DFT results

- the gas-phase protolysis TiBr4 + N2H4 → Ti(NH2NH)Br3 + HBr: transition-state theory with Eckart tunneling on r²SCAN-D4//ωB97X-D3(BJ) (remark: the same calculation in ωB97M-V missed its lab check on rates; one step's saddle wasn't found in DFT) log10 k_HPL at 100 °C (k in cm³/molecule/s) -10.9, log10 k_HPL at 200 °C (k in cm³/molecule/s) -11.5, log10 k_HPL at 300 °C (k in cm³/molecule/s) -11.8, log10 k_HPL at 400 °C (k in cm³/molecule/s) -12.1
- gallium arsenide (space group F4̄3m, cubic), As-site N at the (111) ESF, q = 0, with respect to the same defect in the bulk: HSE06 on r²SCAN geometries (VASP) (remark: not checked against measurements) site energy at 1.2 Å from the fault center toward the cation face (cubic stacking) 0.015 eV, E_site (hexagonal stacking, 2.0 Å from the fault midplane toward the anion face) 0.002 eV, site energy at 5.3 Å from the fault center toward the anion face (cubic stacking) 0.009 eV
- rocksalt-structured AlN with substitutional Gd at a cation fraction of 4.17%, fully relaxed, single Al₄₆Gd₂N₄₈ SQS: LDA (remark: the same calculation in r2SCAN+rVV10 missed its lab check) relative energy (wurtzite phase = 0) 248.0 meV per formula unit
- monoclinic hafnium oxide, Hᵢ–Zr_Hf, charge state -1: r2SCAN (remark: such values missed their lab check, which had only other elements; the frozen core may make Hf's shifts 10 to 20% too large) initial-state Hf 4f core-level binding energy shift relative to the pristine crystal for an atom 2.5 Å from the defect center -0.36 eV, initial-state Hf 4f core-level binding energy shift relative to the pristine crystal for an atom 2.8 Å from the defect center -0.19 eV, initial-state Hf 4f core-level binding energy shift relative to the pristine crystal for an atom 3.3 Å from the defect center -0.19 eV, initial-state Hf 4f core-level binding energy shift relative to the pristine crystal for an atom 3.6 Å from the defect center -0.43 eV, initial-state Hf 4f core-level binding energy shift relative to the pristine crystal for an atom 4.9 Å from the defect center -0.31 eV